Simulation summary

[rev-vdW-DF2] TiSnPtSe6 (P312, #149): highest zone-centre vibration of the computed cell = 224.2 cm⁻¹
[PET-OMat-S (machine-learned potential)] Cs2UI5Br (I4mm, #107): highest zone-centre vibration of the computed cell = 176.6 cm⁻¹, energy of mixing from Cs2UBr6 and Cs2UI6 in the Fm-3m structure = 1.225 meV/atom
[MACE-MPA-0 (machine-learned potential)] In3BiS2SeTe3 (Imm2): highest zone-centre vibration of the computed cell = 191.9 cm⁻¹
[PET-MAD-S 1.6 (machine-learned potential)] Hf2TiVTa4Ge4 (Amm2, #38): highest zone-centre vibration of the computed cell = 269.0 cm⁻¹
[PET-OMAD-S (machine-learned potential)] Pb2Ge8Se3STe6 (Cm, #8): highest zone-centre vibration of the computed cell = 230.3 cm⁻¹, energy of mixing from PbGe4S2Te3 and PbGe4Se2Te3 in the Cm structure = 1.361 meV/atom
[SevenNet-l3i5 (machine-learned potential)] Sr2TiSnO6 (Fm-3m, #225): highest zone-centre vibration of the computed cell = 802.0 cm⁻¹
[GFN1-xTB (tight binding)] SnSi4Ge4C (Cm, #8): highest zone-centre vibration of the computed cell = 642.7 cm⁻¹
[r2SCAN+D4] KRb5Br6 (Cm, #8): highest zone-centre vibration of the computed cell = 118.7 cm⁻¹, energy of mixing from RbBr and KBr in the R3m structure = 0.656 meV/atom
[MACE-MPA-0 (machine-learned potential)] SrPb2C3O9 (C2, #5): highest zone-centre vibration of the computed cell = 1399 cm⁻¹
[DFT-PBEsol] BaCaRh6Ge4 (P6/mmm, #191): highest zone-centre vibration of the computed cell = 311.4 cm⁻¹
[SevenNet-0 (machine-learned potential)] Ag2ZnSnO4 (Pc, #7): highest zone-centre vibration of the computed cell = 621.0 cm⁻¹
[BEEF-vdW] AgZnHgGaS2Se2 (Cm, #8): highest zone-centre vibration of the computed cell = 330.9 cm⁻¹, energy of mixing from AgHg2GaS2Se2 and AgZn2GaS2Se2 in the Cm structure = 8.263 meV/atom
[SevenNet-0 (machine-learned potential)] Ba2Pb6Se5S3 (I4/mmm, #139): highest zone-centre vibration of the computed cell = 181.7 cm⁻¹
[PET-OMAD-S+D3(BJ) (machine-learned potential)] SrVSbO6 (Cm, #8): highest zone-centre vibration of the computed cell = 882.4 cm⁻¹
[DFT-PBEsol] W2S5O (C2/m): highest zone-centre vibration of the computed cell = 726.9 cm⁻¹
[rigid-ion Morse (force field)] BaMgZr2O6 (I-42m): highest zone-centre vibration of the computed cell = 934.7 cm⁻¹